Simulation summary

ScSe (100) [Fm-3m] on Cu2CdGeSe4 (001) [I-42m] | r²SCAN+rVV10 (remark: this method failed a lab check: work of separation) | work of separation W_sep 0.73 J m⁻²
CrN (100) [Fm-3m] on NiF2 (101) [P42/mnm] | r²SCAN+rVV10 | work of separation W_sep 1.41 J m⁻² | smallest cross-interface atomic separation 1.99 Å | interface dipole (ID) -0.74 eV
Fm-3m TiN(100) on R-3m RbHoS2(10-14) | r²SCAN+rVV10 (remark: this method failed a lab check: work of separation) | work of separation W_sep 0.73 J m⁻²
Cu2ZnSnS4 (100) [I-4] on AlGa3N4 (010) [Cm] [wurtzite (11-20)] | r²SCAN+rVV10 | work of separation W_sep 1.02 J m⁻² | smallest cross-interface atomic separation 1.79 Å | interface dipole (ID) 0.69 eV
P63/mmc ScAl3C3(0001) on Pm-3m CsAu(110) | r²SCAN+rVV10 | work of separation W_sep 1.41 J m⁻² | smallest cross-interface atomic separation 2.73 Å | interface dipole (ID) -0.06 eV
GeO2 (10-10) [P3121] on ZnF2 (101) [P42/mnm] | r²SCAN+rVV10 | work of separation W_sep 2.29 J m⁻² | smallest cross-interface atomic separation 1.78 Å | interface dipole (ID) 0.45 eV
AlSb (100) [F-43m] on NdOBr (001) [P4/nmm] | r²SCAN+rVV10 | work of separation W_sep 0.17 J m⁻² | smallest cross-interface atomic separation 3.40 Å | interface dipole (ID) 0.34 eV
Sn(100) on BaF2(111) (fluorite structure) | r²SCAN+rVV10 (remark: this method failed a lab check: a work of adhesion's change between two substrates) | work of separation W_sep 0.33 J m⁻² | Wad (capped at 2γ_metal) 0.33 J m⁻² | contact angle 116 °
PbSe (110) [Fm-3m] on Cu3NbS4 (110) [P-43m] | r²SCAN+rVV10 | work of separation W_sep 0.72 J m⁻² | smallest cross-interface atomic separation 2.30 Å | interface dipole (ID) -0.50 eV
Ti-ended 211 MAX-type Ti2AlC (0001) covered by W (110) | r²SCAN+rVV10 | work of separation W_sep 5.85 J m⁻² | Wad (capped at 2γ_metal) 5.85 J m⁻² | contact angle 60 ° | interfacial distance 2.34 Å
NbS2Cl2 homobilayer | r²SCAN+rVV10 (remark: this method failed a lab check: work of separation) | ideal work of separation 0.23 J m⁻²
W (100) [Pm-3n] on ZrSi2 (010) [Cmcm] | r²SCAN+rVV10 | work of separation W_sep 5.63 J m⁻² | smallest cross-interface atomic separation 2.53 Å | interfacial contact potential -0.54 eV
Ta (110) [Im-3m] on PrHg (110) [Pm-3m] | r²SCAN+rVV10 | work of separation W_sep 2.80 J m⁻² | smallest cross-interface atomic separation 2.93 Å | interfacial contact potential 1.60 eV
Cs2Se3 (110) [Cmc21] on CaGeN2 (100) [I-42d] | r²SCAN+rVV10 | work of separation W_sep 0.68 J m⁻² | smallest cross-interface atomic separation 1.84 Å | interface dipole (ID) -0.88 eV
NiAl(110) on Y-ended YB2(11−21) (aluminium diboride structure) | r²SCAN+rVV10 | work of separation W_sep 1.61 J m⁻² | Wad (capped at 2γ_metal) 1.61 J m⁻² | contact angle 101 ° | interfacial distance 2.37 Å
molybdenum disilicide-type MoSi2 (110) covered by Be (0001) | r²SCAN+rVV10 | work of separation W_sep 2.88 J m⁻² | Wad (capped at 2γ_metal) 2.88 J m⁻² | interfacial distance 2.01 Å